DFT results

[HSE] TlZr2N [No. 194]: calculated band gap = 0.00 eV
[HSE] Mo5Cu4O17 [No. 2]: calculated band gap = 1.67 eV